We ran DFT (r2SCAN) on orthorhombic Cu5Ni10Pb2V3 (Pmm2) and found that its enthalpy of formation is -0.08 eV/atom. When CaZn2WN4 (Pbca) is calculated with DFT (r2SCAN), the enthalpy of formation is -0.67 eV/atom. When triclinic BiO5Re (P-1) is calculated with r2SCAN+rVV10, the enthalpy of formation is -1.62 eV/atom. We ran DFT (r2SCAN) on tetragonal B2Hf2O7 (P41212) and found that its enthalpy of formation is -3.14 eV/atom. We ran DFT (r2SCAN) on trigonal Al3NiPt2 (P-3m1) and found that its enthalpy of formation is -0.90 eV/atom. We ran r2SCAN+rVV10 on tetragonal BeGe2N4Zn (I-4) and found that its enthalpy of formation is -0.57 eV/atom. We ran DFT (r2SCAN) on trigonal O6PtTeZn (P312) and found that its enthalpy of formation is -1.04 eV/atom. We ran r2SCANh on triclinic O47SSi16Ti8 (P1) and found that its enthalpy of formation is -3.08 eV/atom. We ran DFT (r2SCAN) on orthorhombic Al3Cu4Te7 (Cmc21) and found that its enthalpy of formation is -0.36 eV/atom. When monoclinic Ca2HfO6Zr (P21/c) is calculated with DFT (r2SCAN), the enthalpy of formation is -3.62 eV/atom. We ran DFT (r2SCAN) on trigonal O6Ta2Zn (P-31m) and found that its enthalpy of formation is -2.74 eV/atom. We ran r2SCANh on SrGeP2 (P41212) and found that its enthalpy of formation is -0.72 eV/atom. When triclinic Cu2O4SrTi (P-1) is calculated with hybrid DFT (HSE06), the enthalpy of formation is -2.13 eV/atom. When monoclinic CoNi9 (P21) is calculated with DFT (r2SCAN), the enthalpy of formation is 0.03 eV/atom. When trigonal S9Sc6Se3TlY2 (P-3m1) is calculated with DFT (r2SCAN), the enthalpy of formation is -2.01 eV/atom. We ran DFT (r2SCAN) on tetragonal B2Co2U (I4/mmm) and found that its enthalpy of formation is -0.37 eV/atom.